GGA-PBEsol gives CsCl-type ScPd an a-axis lattice constant of 3.268 angstrom, a crystal density of 7.202 g cm⁻³, an avg. NN distance r_NN of 2.830 angstrom and a mean nearest-neighbour (NN) distance of palladium for a coordination number of 8 of 2.830 angstrom. Experimentally, it has a = 3.282 Å (CsCl type).